1. CuPt-type GaAs<sub>0.5</sub>Sb<sub>0.5</sub>, (11-20) slab, 6.2 Å thick: MACE-MPA-0 (machine-learned potential) surface energy 0.45 J/m²
2. Pb<sub>3</sub>ZrSn<sub>2</sub>O<sub>9</sub> in Amm2, no. 38: PBEsol formation energy -1.86 eV per atom
3. EuGaAl2As in P3m1, (11-20) surface, 8.5 Å film: PBEsol largest spin moment on one atom 6.781 μB
4. ordered Mg<sub>0.25</sub>Cd<sub>0.25</sub>Zn<sub>0.5</sub>S in P3m1, no. 156: PBEsol bulk modulus 68 GPa
5. CsRbPtCl<sub>6</sub> in F-43m, no. 216, (110) slab, 3.7 Å thick: HSE06@PBE ionization potential 7.75 eV
6. alpha-GaTe, 2D form, number of layers: 2: r2SCAN+D3(BJ) electron affinity 3.51 eV
7. SnSi<sub>5</sub>C<sub>6</sub> in P3m1, no. 156, substitutional phosphorus impurity at the silicon site (P<sub>Si</sub>) (site 5 of 5), 1 out of 15: MACE-MPA-0 (machine-learned potential) substitution energy 1.40 eV
8. WGe<sub>2</sub> in I4/mmm, no. 139, (100) slab, 8.3 Å thick: PBEsol computed band gap 0.00 eV
9. ordered Mg<sub>0.5</sub>Zn<sub>0.5</sub>Si<sub>0.5</sub>Ge<sub>0.5</sub>O<sub>3</sub> in R3, no. 146: PBE mean electronic relative permittivity 3.763, long-wavelength refractive index (mean over directions) 1.940, birefringence (extraordinary less ordinary index) -0.049
10. Ba<sub>3</sub>ZrSn<sub>2</sub>O<sub>9</sub> in P4/mmm, no. 123, substitutional nitrogen impurity at the oxygen site (N<sub>O</sub>) (site 1 of 4), 1 out of 18: BLYP net spin moment of the cell 1 μB, largest spin moment on one atom 0.802 μB
11. Ta<sub>3</sub>WMo<sub>2</sub> in Amm2, no. 38, neutral tantalum vacancy defect (Vac<sub>Ta</sub>) (next to 4 Mo, 8 Ta and 2 W), 24-atom supercell: PBEsol density of states within about 0.4 eV of the Fermi level 0.758 states/eV per atom
12. rock-salt ScAs in Fm-3m, neutral Sc vacancy, 32-atom cell, Sc-rich: r2SCAN formation energy 5.81 eV
13. CdCoSn2O6 in R3: SevenNet-0 (machine-learned potential) volume 12.6 Å³ per atom
14. TiAl<sub>3</sub>, slab model of the (100) surface, roughly 10 Å in thickness, outermost Al sites occupied by Ag: RPBE net magnetic moment 0.12 μB per atom
15. Cr<sub>3</sub>Co<sub>3</sub>Ir<sub>2</sub> in P-6m2, no. 187, substitutional molybdenum impurity at the cobalt site (Mo<sub>Co</sub>), 1 out of 9: LDA substitution energy 0.28 eV
16. ordered Hf<sub>6</sub>AsS<sub>9.5</sub>Se<sub>1.5</sub> in R3, no. 146, intermediate pair configuration: PBE computed widest gap near the Fermi level 0.618 eV, computed gap between filled and empty levels 0.000 eV
17. Ru5Ir in R32, Pt substituting for Ir, 1 in 4: PET-OMat-S (machine-learned potential) substitution energy 0.32 eV
18. CdMgZnO<sub>3</sub> in Cm, no. 8: MACE-MPA-0 (machine-learned potential) bulk modulus 104 GPa
19. In<sub>2</sub>GaAs<sub>3</sub> in I-4m2, no. 119, (100) slab, 6.3 Å thick: PET-OMat-S (machine-learned potential) surface energy 0.50 J/m²
20. GeSc<sub>2</sub>SeTe<sub>3</sub> in Imm2, no. 44, (010) slab, 14.5 Å thick: r2SCAN ionization potential 4.63 eV
21. ordered Pt<sub>2</sub>Ge<sub>1.5</sub>Si<sub>1.5</sub> in P-6m2, no. 187, neutral interstitial platinum (Pt<sub>i</sub>), 30-atom supercell: PBE largest shift of a host atom 0.247 Å
22. ordered Zn<sub>0.5</sub>Cd<sub>0.5</sub>Te in P-4m2, no. 115: B3LYP computed band gap 1.91 eV
23. Ru<sub>2</sub>CoNiAl<sub>4</sub> in R-3m, no. 166, neutral nickel vacancy defect (Vac<sub>Ni</sub>), supercell size: 32 atoms, reference: pure elements: AM05 (remark: doubtful: it includes the strain energy of another functional's geometry) formation energy 2.42 eV
24. In3GaN4 in Pm-3m: PBEsol (remark: doubtful) density of states within about 0.4 eV of the Fermi level 0.081 states/eV per atom